Calculated properties

| Compound | Space group | Method | Result |
|---|---|---|---|
| YZr3N4 | C2/m | r2SCAN | theoretical density 6.91 g/cm³; decomposition energy ΔEd (compound minus competing phases) 19 meV atom⁻¹; cohesive energy (E_coh) 6.99 eV/atom; density of states at the Fermi energy 0.30 per eV per atom |
| cubic La3Te4 | I-43d | PBEsol | shear modulus of elasticity 29 GPa; Young's modulus 75 GPa |